First-principles data

Sr6Sc2Al4O15 (space group C2), Mg-for-Al substitution, on the 4c site with fractional coordinates (0.19, 0.04, 0.76); HSE06 (remark: further charges may be stable); (-/+) defect level above the top of the valence band 0.95 eV; (-/+) defect level below the bottom of the conduction band 4.82 eV
Ti(SeO3)2 (space group P21/c), V on Ti's site; r2SCAN with HSE06 band edges; zero-phonon line for electron capture in charge state +1 2.09 eV; lattice relaxation energy for electron capture by the +1 charge state 0.70 eV; mean phonon energy of the q → q − 1 electron-capture transition with q = +1 92 meV; S (Huang–Rhys, lower bound) for e⁻ capture at q = +1 7.7; classical CC-diagram barrier to nonradiative electron trapping by a defect of charge +1 0.68 eV; emission peak energy for radiative electron capture in charge state +1 1.39 eV
Sr5CaO6 (space group C2/m), (111) facet, Sr2O2-terminated, with SrCaO2 beneath, from the bulk band edges; HSE06; CBM depth below vacuum -0.2 eV
3R-NbS2 (space group R3m), (0001) surface, ending in S over Nb, from the bulk band edges; r2SCAN+rVV10; ionization potential (IP) 6.3 eV
Ba3ZnNb2O9 (space group P-3m1), K-for-Ba substitution, 2d site at (1/3, 2/3, 0.34), at the chemical potential limit minimizing the defect formation energy; r2SCAN with HSE06 band edges; defect formation energy at the valence band maximum (q = +1) 1.02 eV; defect formation energy at the valence band maximum (q = -1) 2.18 eV
Ca2B2O5 (space group P21/c), (10-3) facet, terminated by O (out of CaBO4), with CaBO3 (out of CaBO4) and CaBO beneath; r2SCAN; shift of the outer O atoms toward the vacuum, relative to the slab midplane -0.28 Å
MgZnTe2 (space group R3m), (11-20) facet, MgZnTe2-terminated, with MgZnTe2 beneath, from the bulk band edges; r2SCAN+rVV10; CBM depth below vacuum 3.8 eV
Sc4Rh2Pd (space group R-3m), (01-12) surface, ending in 2 Sc over 2 Rh and, on the other side, ending in Pd over 2 Sc; r2SCAN; mean E_surf 1.42 J/m2; average tensile surface stress (τ11 + τ22)/2 2.5 N/m
Ca5TeSe4 (space group I4/m), (110) facet, terminated by half a plane of CaTe, with CaSe beneath; r2SCAN+rVV10; surface energy γ 0.8 J/m2
CaCu2S2 (space group P-3m1), La-for-Ca substitution, under the most favorable growth conditions for the defect; r2SCAN with HSE06 band edges (remark: further charges may be stable); defect formation energy at the valence band maximum (q = +1) -0.13 eV; defect formation energy at the valence band maximum (q = -1) 5.08 eV; defect formation energy at the valence band maximum (q = -2) 8.09 eV
Cs3W2Cl9 (space group P63/mmc), (10-11) facet, Cl-terminated, with Cs beneath, from the bulk band edges; HSE06; CBM depth below vacuum 2.0 eV
Zr5Sn2C3 (space group R-3m), (01-12) facet, Sn-terminated, with Zr, Zr, C and ZrC beneath; r2SCAN; workfunction 3.7 eV
Y6AsO12 (space group R-3), (21-34) facet, Y6AsO12-terminated, with Y6AsO12 beneath; r2SCAN; shift of the outer As atoms toward the vacuum, relative to the slab midplane -0.41 Å
Tb2S3 (space group Pnma), H interstitial, under the most favorable growth conditions for the defect; r2SCAN with HSE06 band edges; formation energy with the Fermi level at midgap 0.75 eV
AlN (space group Fm-3m), C-for-N substitution; HSE06; (+/2+) defect level above the top of the valence band 0.11 eV; (+/2+) defect level below the bottom of the conduction band 5.94 eV; (0/+) defect level above the top of the valence band 0.45 eV; (0/+) defect level below the bottom of the conduction band 5.61 eV; (-/0) defect level above the top of the valence band 0.81 eV; (-/0) defect level below the bottom of the conduction band 5.25 eV
HfO2 (space group Pca21), Mg on Hf's site next to Mg on Hf's site; HSE06 (remark: Mg_Hf–Mg_Hf(-4) may not be converged); binding energy (> 0 is attractive) for (Mg_Hf-Mg_Hf)⁴⁻ formed from Mg_Hf²⁻ + Mg_Hf²⁻ -0.67 eV